First-principles data

[one-shot HSE06 on r2SCAN+rVV10 orbitals and geometries] T-phase (P42/nmc) ZrO2 (101) film with 6 layers of metal ions and vacuum on both sides, bare slab, Ba-doped in the central layers, 1 Zr replaced and 1 O removed per 45 Å² cell, indexed to a 3.6 × 3.6 × 5.2 Å cell (remark: not checked against measurements; includes the doped film's leaving its phase): E_sol per Ba (rocksalt BaO → monoclinic ZrO2) = 0.319 eV per Ba